Simulation summary

When tetragonal Mo5Ti2V (I4/mmm, No. 139) is calculated with r²SCAN, the lattice constant a is 6.256 Å and the lattice constant c is 6.233 Å.

When a 2D sheet of FI2La is calculated with optB88-vdW, the ionization energy is 6.49 eV.